Crystal & Case & Functional & Remark & Number of valence-band holes per acceptor \\
\hline
2H-WSe2 (P63/mmc) with Ti on 4.17% of the W sites (6.7×10²⁰ cm⁻³) & bulk layered crystal, periodic array of neutral dopants, at the undoped r2SCAN+rVV10 lattice, no spin-orbit coupling & r2SCAN on r2SCAN+rVV10 geometries & not checked against measurements; one dopant per cell can't show mixed charge states & 2 \\
GaAlAs2 (P-4m2) with C on 6.25% of the As sites (1.4×10²¹ cm⁻³) & ordered alloy, periodic array of neutral dopants, at the undoped r2SCAN lattice, no spin-orbit coupling & r²SCAN & not checked against measurements & 1 \\